Calculated properties

## clean p(2×2)-reconstructed Si(100) surface with asymmetric (buckled) dimers after uptake of 1.7 N atoms/nm², reaction NH3(g) → N(surface) + 3/2 H2(g), surface area of 1.18 nm² per cell
r2SCAN+rVV10 results
remark: this method missed its lab check on metals; a rebuilt layer, which a real surface needn't reach
integral reaction energy at this coverage, averaged from zero coverage: -0.28 eV

## HfO2 (space group Pca21), Y on Hf's site next to interstitial H, charge +1, spin 1/2, about C1 symmetry, nucleus: Hf with 7 O at 2.09 to 2.25 Å, 2.1 Å from the atom with the most spin
r2SCAN on HSE06 geometries results
remark: the electron may be partly the host's own; the isotropic part lacks core polarization
isotropic component of the ¹⁷⁷Hf hyperfine tensor: -17.6 MHz
¹⁷⁷Hf anisotropic hyperfine parameter b (A∥ = a + 2b): -0.54 MHz

## ZnF₂(110) plus one ZnF₂ unit, ligand transfer F* + HCl → Cl* + HF, which hands Cl to the added Zn atom (originally bonded to 5 F), surface area of 1.65 nm² per cell
HSE06-D3(BJ)//r2SCAN+rVV10 results
remark: r2SCAN+rVV10 missed its lab check on barriers; a more strongly bound state lies off this path; the product has a lower form
overall barrier including desorption (largest rise from any state to a later one): 0.72 eV

## In-Ga-Zn oxide (amorphous, 2:3:1 metal atomic ratio), H atom (of a hydroxyl; nearest O at 0.974 and 2.01 Å; its O has Zn at 1.97 Å (which has 4 O), In at 2.14 Å (5 O), In at 2.55 Å (6 O)) at interstitial H (charge +1; as a hydroxyl; nearest metals Zn at 2.3 Å, Ga at 2.6 Å, In at 2.6 Å, In at 2.7 Å and Ga at 2.9 Å)
LAK on r2SCAN geometries results
remark: such values missed their lab check, which had only other elements; a learned potential made the glass
electric quadrupole coupling constant C_Q of the ²H nucleus: 0.266 MHz
EFG asymmetry parameter η: 0.04

## interfacial Ni in the Rh(111)/SiO₂(0001) coincidence interface (crystalline SiO₂, α-quartz structure, O-terminated), 0.81 nm² of interface per solute atom, surface cell ratio 13:4, relative rotation 13.9°, residual SiO₂ strain -1.5% / -1.5%
DFT (PBEsol) results
remark: not checked against measurements; an idealized interface, with no sites tried inside the SiO2
solute segregation energy to the lowest-energy site from a substitutional site in bulk Rh (negative if bound): -0.79 eV

## amorphous In-Ga-O with In:Ga = 2:1, In atom (bonded to 5 O; to 6 O without the defect; 3.32 Å from the defect) at interstitial H (charge -1; as H on metal; nearest metals In at 1.7 Å, In at 2.7 Å, In at 2.9 Å, In at 3.3 Å and In at 3.4 Å)
LAK on r2SCAN geometries results
remark: such values missed their lab check, which had only other elements; a learned potential made the glass; usually not the lowest form at this charge; includes a lasting rearrangement of the glass
C_Q(¹¹⁵In): 311 MHz

## (101) surface of α-cristobalite SiO₂ with 4.9 Q³ silanols per nm², reaction O-AlMeCl* + OH → O-AlCl(CH2)* + H2O (hydrogen abstraction by a radical; following O-H* + AlMe2Cl → O-AlMeCl* + CH4; the grafted Al is bonded to one O and one OH of the surface), in-plane supercell area of 1.63 nm²
r2SCAN+rVV10 results
vacuum-aligned highest occupied eigenvalue of the initial slab: -7.32 eV
E_LUMO of the slab vs. vacuum (before the step): -1.82 eV
vacuum-aligned highest occupied eigenvalue of the slab in the final state without any gas-phase product: -6.10 eV
vacuum-referenced LUMO level of the slab after the step and desorption of any gaseous product: -2.96 eV

## AlN (aluminium nitride), Mg–Li complex (Mg_Al–Li_Al), charge 0, spin 3/2, about Cs symmetry, nucleus: Mg with 4 N at 2.00 to 2.08 Å, part of the defect, 2.08 Å from the atom with the most spin
r2SCAN on HSE06 geometries results
remark: the isotropic part lacks core polarization
isotropic HFCC of magnesium-25: 1.16 MHz
²⁵Mg axial hyperfine parameter b (A∥ = a + 2b): -0.45 MHz